Computed values

a-InGaZnO₄ (cooling rate 3 K/ps), In atom (bonded to 5 O; 2.65 Å from the defect) at interstitial H (charge -1; as a hydroxyl; nearest metals Zn at 2.4 Å, Ga at 2.5 Å, In at 2.6 Å, In at 2.7 Å and Zn at 3.0 Å) by LAK on r2SCAN geometries (remark: such values missed their lab check, which had only other elements; a learned potential made the glass; it may ionize in a larger cell; metals trap two of the electrons, and in HSE06 such forms are almost never as stable as charge +1; includes a lasting rearrangement of the glass; the sign means little, as η is near 1) → quadrupole coupling C_Q of ¹¹⁵In -208 MHz
gaseous (tert-butyl)arsine (AsH2(tBu)), C atom (bonded to 3 H and C; one of 3 alike), isolated gas-phase molecule by r2SCAN+rVV10 → shortest bond length C-H 1.09 Å, longest bond length C-H 1.10 Å, bond length C-C 1.53 Å
a-SiO₂ with a surface OH coverage of 4.1 per nm², acetic acid adsorbed, 1.45 nm² of surface per supercell by transition-state theory on ωB97M-V//r2SCAN+rVV10 (remark: not checked against measurements; one patch of a glass that a learned potential made; the slab has a lower form) → Arrhenius activation energy of molecular desorption (250 °C) 0.96 eV, log10 of the rate constant of molecular desorption in s⁻¹ (150 °C) 6.4, log10 of the rate constant of molecular desorption in s⁻¹ (250 °C) 8.6, log10 of the rate constant of molecular desorption in s⁻¹ (350 °C) 10.0, log10 of the rate constant of molecular desorption in s⁻¹ (450 °C) 11.1
bare Nb(110), reaction SiMe3(NMe2) → SiMe3* + NMe2* (dissociative adsorption), 1.23 nm² cell by rev-vdW-DF2//r2SCAN+rVV10 (remark: not checked against measurements; its electronic state is in doubt) → adsorption energy before reaction (negative if bound) -0.93 eV